{"compound": "Ta4WOsB4", "space_group": "P4/m, tetragonal", "method": "PBE", "net magnetic moment [μB per atom]": 0.00}
{"compound": "mercury(II) bromide iodide (HgIBr)", "space_group": "Cmc21, orthorhombic", "method": "r²SCAN", "net magnetic moment [μB per atom]": 0.00}
{"compound": "CuNb3S6", "space_group": "P3m1, trigonal", "method": "r²SCAN", "net magnetic moment [μB per atom]": 0.08}
{"compound": "AuSeBr", "space_group": "P21/c, monoclinic", "method": "r2SCAN+D4", "net magnetic moment [μB per atom]": 0.00}
{"compound": "Ca2Zn3Al", "space_group": "R-3m, rhombohedral", "method": "PBE", "net magnetic moment [μB per atom]": 0.00}
{"compound": "MgNi2O4", "space_group": "Imma, orthorhombic", "method": "r2SCAN+U", "net magnetic moment [μB per atom]": 0.00}
{"compound": "W5Pd4Si4", "space_group": "I4/m, tetragonal", "method": "PBE", "net magnetic moment [μB per atom]": 0.00}
{"compound": "GeSbH4Cl3", "space_group": "P1", "method": "r2SCAN+D4", "net magnetic moment [μB per atom]": 0.00}
{"compound": "K3CuFe2O5", "space_group": "P1, triclinic", "method": "r2SCAN+rVV10", "net magnetic moment [μB per atom]": 0.00}
{"compound": "TaAs2", "space_group": "C2/m", "method": "PBE", "net magnetic moment [μB per atom]": 0.00}
{"compound": "Li5Mn3F12", "space_group": "P-1, triclinic", "method": "r2SCAN+U", "net magnetic moment [μB per atom]": 0.00}
{"compound": "TaMnCo2As2", "space_group": "I-42d", "method": "PBE", "net magnetic moment [μB per atom]": 0.67}
{"compound": "HfCo6", "space_group": "P-6m2", "method": "r²SCAN", "net magnetic moment [μB per atom]": 1.41}
{"compound": "KInBr2", "space_group": "R-3m", "method": "r2SCAN+rVV10", "net magnetic moment [μB per atom]": 0.00}
{"compound": "Pb3PO2F7", "space_group": "Pm, monoclinic", "method": "r2SCAN+rVV10", "net magnetic moment [μB per atom]": 0.00}
{"compound": "La9Co2N9", "space_group": "I4/mmm, tetragonal", "method": "r²SCAN", "net magnetic moment [μB per atom]": 0.00}
{"compound": "Cs5U2S4ICl8", "space_group": "Immm, orthorhombic", "method": "r2SCAN+rVV10", "remark": "the magnetic order is undecided", "net magnetic moment [μB per atom]": 0.20}
{"compound": "LiCoFeF6", "space_group": "P321, trigonal", "method": "r2SCAN+U", "remark": "the magnetic order is undecided", "net magnetic moment [μB per atom]": 0.15}
{"compound": "ScPtSi", "space_group": "P-6m2, hexagonal", "method": "r²SCAN", "net magnetic moment [μB per atom]": 0.00}
{"compound": "LuTa3B8", "space_group": "P6/mmm, hexagonal", "method": "r²SCAN", "net magnetic moment [μB per atom]": 0.00}
{"compound": "Ti2RhSi2", "space_group": "P4/mbm, tetragonal", "method": "r²SCAN", "net magnetic moment [μB per atom]": 0.00}
{"compound": "Cu4TiSe4", "space_group": "I-42m, tetragonal", "method": "r2SCAN+rVV10", "net magnetic moment [μB per atom]": 0.00}
{"compound": "BaB2O3F2", "space_group": "P31m, trigonal", "method": "r²SCAN", "net magnetic moment [μB per atom]": 0.00}
{"compound": "Na2CdS2", "space_group": "P3221, trigonal", "method": "r2SCAN+rVV10", "net magnetic moment [μB per atom]": 0.00}